Computed values

| formula | system | functional | remark | zero-point correction to the energy of the molecule beside the bond before it reacts (relative to the free gas and the empty glass) [eV] |
|---|---|---|---|---|
| Si₄₀C₄₄H₆₀ model of a-SiC:H at 42 at% H | reaction Si-Si + H2S → Si-SH + H-Si of one molecule with one Si-Si bond, at one 2.21 Å bond picked for a low transition state, with the attacked Si bonded to 1 H, 2 C and 1 Si, and the leaving Si to 3 C and 1 Si at angles of 88°, 100° and 115° to the bond | r²SCAN+rVV10 | the glass is a bond-switching model | 0.09 |